{"compound": "Ti₂InP", "space_group": "P6₃/mmc, No. 194", "method": "DFT-PBEsol", "computed band gap [eV]": 0.00}